Simulation summary

Task: estimate the result of a mean-field microkinetic model on optB88-vdW//rev-vdW-DF2 (worse than guessing on published processes) for Cu deposited on Cu(111) by thermal ALD, precursor Cu(hfac)(cod), co-reactant H2 (doses: 10 Pa for 2 s then 100 Pa for 10 s, with 5 s purges, cod: 1,5-cyclooctadiene, hfac: hexafluoroacetylacetonate) (remark: this model missed its lab check; the precursor already loosens a ligand as it lands; the model has no sink for the precursor's carbon, so any that stays limits growth; no growth of Cu, with solid C favoured; that may be false, as this functional puts deposition too far uphill).
Answer: net Cu loading per cycle at T = 200 °C 0.14 atoms/nm²